1. Sr2MgPt2Sn3 (No. 8), Cd at the Sn position (Cd_Sn) (site 3 of 3), 1-in-12 replacement: HSE12s D(E) averaged from about 0.4 eV below to about 0.4 eV above EF 0.355 states/eV per atom